Q: What does r2SCAN give for VTlK2Se4(100) surface (I-42m, #121) (7.8 Å thick layer)?
A: The CBM depth below vacuum is 4.07 eV.